- polar orthorhombic (Pca21) Hf0.75Zr0.25O2 with La on 6.25% of the cation sites and compensating vacancies on 1.56% of the O sites, stress-free, one quasi-random Hf23Zr7La2O63 cell, single domain, axis 1 the long one and 3 along the polarization as counted from fluorite: r2SCAN+rVV10 (remark: not checked against measurements) piezoelectric charge constant d33 -2.5 pm/V, piezoelectric charge constant d31 -2.6 pm/V, piezoelectric charge constant d32 -2.5 pm/V, piezoelectric charge constant d15 -3.3 pm/V, piezoelectric charge constant d24 6.9 pm/V, piezoelectric strain coefficient d33,f of a laterally clamped film, along c -4.09 pm/V
- wurtzite-type AlN with Sc substituting 25% of the cations in c-axis-oriented columns, stress-free, Al36Sc12N48 cell, single domain: PBEsol piezoelectric charge constant d33 16.1 pm/V, piezoelectric charge constant d31 -6.0 pm/V, piezoelectric charge constant d15 -2.9 pm/V, piezoelectric strain coefficient d33,f of a laterally clamped film, along c 9.72 pm/V
- Sr and Zr co-doped wurtzite GaN (4.17% and 4.17% of cation sites, respectively), stress-free, one quasi-random Ga44Sr2Zr2N48 cell, single domain: HSE06 (remark: the same calculation in r2SCAN+rVV10 missed its lab check) piezoelectric charge constant d33 4.0 pm/V, piezoelectric charge constant d31 -1.8 pm/V, piezoelectric charge constant d15 -3.4 pm/V, piezoelectric strain coefficient d33,f of a laterally clamped film, along c 2.85 pm/V
- polar orthorhombic ZrO2 whose cation sites are 6.25% La and 3.12% Ge, with 1.56% of the O sites vacant to compensate, stress-free, one quasi-random Zr29La2GeO63 cell, single domain, axis 1 the long one and 3 along the polarization as counted from fluorite: PBEsol (remark: not checked against measurements; uncertain, as one strain is very soft) piezoelectric charge constant d33 -1.8 pm/V, piezoelectric charge constant d31 -1.1 pm/V, piezoelectric charge constant d32 -2.9 pm/V, piezoelectric charge constant d15 7.1 pm/V, piezoelectric charge constant d24 11.3 pm/V